Crystal  System  Method  Remark  Result
P on an interfacial Si site (coincidence interface, Si-terminated CoSi$_2$(111) / Ru(0001))  ground-state site, 1 solute atom / 0.86 nm², 7:13 surface-cell match, in-plane rotation 5.2°, strain in Ru 2% and 2%  r²SCAN  an idealized interface, with no sites tried inside the Ru  r$_{min}$(P–Co) measured from the solute 2.26 Å; r$_{min}$(P–Ru) measured from the solute 2.35 Å; r$_{min}$(P–Si) measured from the solute 2.89 Å; Bader partial charge of the P impurity atom -0.26 e; Voronoi cell volume of the P solute 12.7 Å³
P substituting for Si at the coincidence interface of Si-terminated CoSi2(111) with Ti(0001)  most stable site, one solute atom per 0.86 nm², matched at 7:12 surface cells, rotated by 10.9°, Ti strained by -2.2% and -2.2%  r²SCAN  an idealized interface, with no sites tried inside the Ti; the partner has distorted; the host has moments that may be an artifact; the interface was relaxed in a higher electronic state  r$_{min}$(P–Co) measured from the solute 2.19 Å; r$_{min}$(P–Ti) measured from the solute 2.51 Å; r$_{min}$(P–Si) measured from the solute 2.66 Å; Bader partial charge of the P impurity atom -1.00 e; Voronoi cell volume of the P solute 12.8 Å³